Calculated properties

Calculations on AlH(N(CH3)3) adsorbed on Al/Co-terminated CoAl(110) with rev-vdW-DF2 yield a d(Al_ads–Co_surf), shortest of 2.22 Å, a shortest Al(adsorbate)–Al(surface) bond length of 2.71 Å, a d(H_ads–Co_surf), shortest of 1.55 Å, an internal Al-N bond length of the adsorbate of 2.02 Å, an internal C-N bond length of the adsorbate of 1.49 Å and an internal Al-H bond length of the adsorbate of 1.93 Å.